Calculated properties

compound  space group  case  theory  remark  result  experiment
elementary step CH3CH(CH3)O* + * → CH3C(CH3)O* + H* on Ir(111)  -  -  harmonic transition-state theory on rev-vdW-DF2  this method missed its lab check on barriers  log10 k_f(200 °C) in s⁻¹ 12.0; log10 k_f(300 °C) in s⁻¹ 12.2; log10 k_f(400 °C) in s⁻¹ 12.4; log₁₀(k_−1/s⁻¹), reverse step, per site with θ = 1 for each reacting adsorbate, T = 300 °C 9.3  -
gaseous SbMe2(NHMe)⁻  -  doublet, anion of: dimethyl(methylamido)antimony  ωB97X-D3(BJ)  the ion is at best metastable  vibrational zero-point energy 3.358 eV  -
chlorine incorporated on aluminum sites at the Σ9 symmetric tilt GB (plane (221), rotation axis [1-10]) in CsCl-type NiAl  -  with 1.35 solute atoms per square nanometre  RPBE  not checked against measurements; a lower structure may exist  minimum E_seg with respect to an equivalent bulk NiAl site (negative if bound) -1.50 eV  -
methylated amorphous SiO2 (a model of SiOCH), with 2.8 Si-CH3 and 1.4 OH per nm²  -  reaction O-[C3H9Si]* + Ta(NtBu)(NMe2)3 → O-Ta(NtBu)(NMe2)2* + [C3H9Si]NMe2 (Ta(NtBu)(NMe2)3 = (tert-butylimido)tris(dimethylamido)tantalum) at a full inhibitor layer of (dimethylamino)trimethylsilane (bound by SiMe3(NMe2) + H* → SiC3H9* + C2H7N; 0.7 per nm²), 1.45 nm² cell  r2SCAN+rVV10  not checked against measurements; from a constrained structure, not a true saddle; one patch of a glass that a learned potential made; the slab may have a lower form  apparent activation energy relative to the separated reactants 0.79 eV; energy barrier with respect to the adsorbed state 1.72 eV  -
In-Ga-Zn oxide (amorphous, 3:2:1 metal atomic ratio)  -  Ga atom (bonded to 4 O; 2.90 Å from the defect) at an O vacancy (charge +2; the missing O was bonded to 2 In and 1 Zn; nearest metals In at 2.3 Å, In at 2.6 Å, Zn at 2.8 Å, Ga at 2.9 Å and Ga at 3.4 Å)  r²SCAN  not checked against measurements; a learned potential made the glass; without the cell's charged background, about 0.2 eV higher per unit of positive charge; with the core hole its sign may differ  Ga 1s binding energy shift without final-state effects, relative to the Ga average in the defect-free film 0.22 eV; initial-state Ga 1s core-level binding energy shift relative to the same atom in the defect-free structure 0.06 eV  -
beta-Si3N4  -  defect pair of substitutional Ge on the Si site and a N vacancy defect, S = 1/2 center of charge 0 and roughly Cs symmetry, on the N site coordinated by 3 Si at 1.73 Å on average  DD-PBE0 on HSE06 geometries  -  net unpaired spin on all germanium atoms combined 0.09 electrons; net unpaired spin on all nitrogen atoms combined 0.31 electrons; net unpaired spin on all silicon atoms combined 0.60 electrons  -
H2_ads on molybdenum (321)  -  -  rev-vdW-DF2  -  shortest adsorbate-to-substrate H–Mo bond distance 1.91 Å; hydrogen–hydrogen bond length in the adsorbate 0.88 Å  -
the gas-phase reaction AlH2(MeCp) → AlH3 + cyclo[C(CH2)CHCHCHCH]  -  -  PBE0-D3(BJ)  the same calculation in ωB97M-V missed its lab check on main-group barriers; the saddle lies below the separated products; a bond opens before this saddle, over an unknown barrier  Eyring activation enthalpy at 298 K (single step) 190.5 kJ mol⁻¹; ΔS‡(298 K, 1 bar), single step -4 J/(mol K)  -
Bi_ad on free-standing ML 2H-MoS2  -  -  HSE  such values missed their lab check  (+1/0) level relative to the valence band maximum 0.87 eV; (+1/0) level's depth below the conduction band minimum 1.35 eV; CTL (+1/0) w.r.t. vacuum -5.50 eV  -
H segregant at the O-terminated Cu(111)/SiO2(0001) coincidence interface (SiO2 as α-quartz)  -  one solute per 0.66 nm² of interface, lattice-matched at 4:1 surface cells with a 0° twist, mismatch strain of 2.8% and 2.8% taken up by SiO2  r²SCAN  this method missed its lab check; an idealized interface, with no sites tried inside the SiO2; the conductor would break within itself first; the bare oxygen-rich face may have a lower form  ΔW_sep per solute atom (Rice-Wang), solute on the Cu fracture surface, negative for embrittlement -0.11 eV; solute-induced change in work of separation, with the solute on the Cu side after fracture -0.03 J m-2  -
pristine Ru(0001)  -  reaction CoCp(CO)2 → Co(C5H5)(CO)* + CO* (CoCp(CO)2 = dicarbonyl(cyclopentadienyl)cobalt) at a full inhibitor layer of aniline (bound by aniline → C6H6N* + ½ H2; 1.9 per nm²), less one molecule per cell,, supercell area of 1.57 nm²  r2SCAN+rVV10  -  atoms-in-molecules (AIM) charge of the reacting Co atom at the transition state 0.57 e; atoms-in-molecules (AIM) charge of the reacting C atom at the transition state 0.73 e  -
the fourth transition state in the aqueous cleavage of the Si-N bond of SiH2(NH2)-NHSiH3 (a cluster model of hydrogen-rich nitride or polysilazane) by HF with H3O⁺  -  3 further explicit waters, etchant at 1 mol/L, its parts already together, associative path; at this point: H transfer  ωB97M-V/SMD//B3LYP-D4  -  Si-N Wiberg bond order (bond to the leaving group) 0.39; IAO atomic charge at the Si centre 1.32 e; IAO charge on the leaving N -0.94 e  -
amorphous InGaZnO4 (cooled at 270 K/ps)  -  O atom (bonded to 3 In and 1 Zn; 3.07 Å from the defect) at an O vacancy holding two H (charge +2; as one H on metal and a hydroxyl; the missing O was bonded to 2 In and 2 Zn; nearest metals Zn at 1.7 Å, Zn at 1.9 Å, In at 2.9 Å, In at 3.4 Å and Ga at 3.5 Å)  r²SCAN  not checked against measurements; a learned potential made the glass; includes a lasting rearrangement of the glass; without the cell's charged background, about 0.2 eV higher per unit of positive charge; with the core hole its sign may differ  O 1s binding energy shift without final-state effects, relative to the O average in the defect-free film -0.08 eV; initial-state O 1s core-level binding energy shift relative to the same atom in the defect-free structure -0.25 eV  -
amorphous In-Ga-Zn oxide (In:Ga:Zn = 1:3:2)  -  Ga atom (bonded to 4 O at 1.84 to 1.87 Å), defect-free, quenched sample 7  r2SCAN with semicore states  such values missed their lab check; a learned potential made the glass  C_Q(⁷¹Ga) -8.8 MHz  -
rs-Al0.75Sc0.25N with 12.5 cation% Y  -  fully relaxed, single Al30Sc12Y6N48 SQS  r²SCAN  the same calculation in r2SCAN+rVV10 missed its lab check  relative energy (wurtzite phase = 0) 221.3 meV per formula unit  -
interfacial F interstitial in the coincidence cell of tetragonal WSi2(110) on Ta-terminated WC-type TaN(0001)  -  one solute per 0.71 nm² of interface, lattice-matched at 4:9 surface cells with a 0.2° twist, mismatch strain of 3.1% and 2.3% taken up by TaN  GGA-PBEsol  the same calculation in r2SCAN missed its lab check; an idealized interface, with no sites tried inside the TaN; the conductor would break within itself first  Rice-Wang change in work of separation per solute atom, solute on the TaN fracture surface (negative if embrittling) -3.68 eV  -
Si  -  Au(i) diffusion, path: the lowest for long-range travel, charge +1  HSE  the same calculation in r2SCAN missed its lab check  lowest principal component of the activation elastic dipole tensor, transition state minus the orientation average of the ground state (positive if the crystal expands) -2.9 eV; intermediate principal component of the activation elastic dipole, saddle point minus orientation-averaged ground state (positive if it expands the crystal) -1.7 eV; ΔP_max, largest principal elastic dipole of the transition state after subtracting the orientation-averaged ground-state dipole (positive for dilatation of the crystal) -1.7 eV  -
the gas-phase reaction Si(NH2)(OMe)3 → Si(NH2)(OMe)2 + OMe  -  -  PBE0-D3(BJ)  -  Si-O internuclear distance to the outgoing ligand in the undissociated reactant 1.634 Å; total Wiberg-Mayer bond order to the leaving ligand 0.75; compliance-based force constant of the bond that breaks 474 N/m; QTAIM charge of the leaving ligand in the reactant -0.83 e; D_e to unrelaxed fragments 511 kJ mol⁻¹  -
dissociation of adsorbed C2H6 into 2 adsorbed CH3 on Si-terminated IrSi(011) (lattice parameters b < a < c)  -  -  RPBE//rev-vdW-DF2  the reactant is unbound in this method, so this means little  barrier height from the adsorbed reactant to the transition state 2.11 eV  -
gas-phase dissociation Mn(allyl)2 → Mn(allyl) + allyl  -  -  r2SCAN-D4//ωB97X-D3(BJ)  not checked against measurements; a ground state's spin is unsure  bond dissociation energy at 0 K 2.25 eV  -
CuAl2  I4/mcm  free-standing 1.84 nm thick (110) film, 17 atomic layers, both faces Al-terminated and cut 1.35 Å above the next Al layer, with 4.9 N atoms/nm² adsorbed in an ordered layer on the top face  PBEsol on rescaled r2SCAN geometries  not checked against measurements  energy of adsorption per nitrogen atom from 1/2 N2, negative when bound, neglecting zero-point vibrations -0.91 eV  -
β-Ga2O3  -  B at an interstitial site  DD-RSH-CAM  this charge state isn't settled  d_min(B–O), q = +3 1.47 Å; d_min(B–O), q = +1 1.33 Å  -
cubic BN  -  O at an interstitial site, in the lowest-lying minimum on its diffusion path  r²SCAN  not checked against measurements  minimum principal component of the elastic dipole tensor for q = 0 (positive = expansive) 15.2 eV; intermediate principal elastic dipole component, charge 0 (sign convention: positive = expansive) 15.6 eV; maximum eigenvalue of the elastic dipole tensor P_ij for q = 0 (positive = expansive) 44.6 eV  -
m-ZrO2  -  substitutional Co on the Zr site  DD-RSH-CAM  -  d_min(Co–O), q = +3 1.77 Å; off-centre displacement of the Co atom at charge +3 0.64 Å; d_min(Co–O), q = +2 1.82 Å; off-centre displacement of the Co atom at charge +2 0.44 Å; d_min(Co–O), q = 0 1.85 Å; off-centre displacement of the Co atom at charge 0 0.36 Å  -
CuAu-ordered GaAlAs2  P-4m2  interstitial O, an ordered alloy  HSE  a further charge may be stable; a lower state may be missing; this method missed its lab check  most positive thermodynamically stable charge state 0.00 e; lowest stable charge state q -2 e  -
fcc Ca  #225  r2SCAN-optimized geometry  LAK  -  average Fermi velocity 5.88 ×10⁵ m/s  -
anatase TiO2 with 4 Si for Ti in 8 formula units  -  one quasi-random cell, stress-free, space group P2221, the ideal anatase cell's axes a ≤ b, single domain at 0 K and fixed strain  r2SCAN+rVV10 with PBEsol's Born charges and ε∞  this method missed its lab check; a very soft mode makes the permittivity uncertain along one axis  average static permittivity ⟨ε_s⟩ 19.3; static dielectric constant ε_0 in the a direction 21.8; b-axis static dielectric constant 21.8; static ε_r along c 14.2  -
free-standing (111) slab of polar orthorhombic (Pca21) Hf0.5Zr0.5O2 with 5 cation layers  -  polarization along c, alternating Hf and Zr planes, 2 O replaced by NH per 45 Å² cell on each surface  r2SCAN+rVV10  not checked against measurements  mean bond length of N bound to 4 cations (inside the film) 2.12 Å; mean Bader charge of N bound to 4 cations (inside the film) -1.66 e  -
Pt6 cluster on Cu(111)  -  prior to any reaction with the substrate  GGA-PBEsol  the same calculation in r2SCAN+rVV10 missed its lab check; a larger cell may hold a lower, longer shape  energy of the heaped or upright form less the flat-lying form 1.29 eV  -
gaseous VS  -  name: vanadium monosulfide  ωB97M-V without VV10//ωB97X-D3(BJ)  not checked against measurements  electronic contribution to the mean static polarizability 12.6 Å^3  -
vacuum-separated HfO2 (-111) slab containing 6 cation layers and constructed from the monoclinic structure (space group P21/c)  -  1 Hf of the second cation layer replaced by Ba, with 1 O vacancy, per 44 Å² cell, no adsorbates  PBEsol on r2SCAN+rVV10 geometries  not checked against measurements  solution energy (taking up rock-salt BaO and giving off monoclinic HfO2) 1.601 eV per Ba; dopant-induced shift in the vacuum-level step ΔE_vac (dopant side minus far side) -0.56 eV  -
W(320) surface  #229  non-reconstructed, misoriented from the (110) plane  GGA-PBEsol  not checked against measurements  work function Φ 4.59 eV  work function = 4.4 eV ((320) face)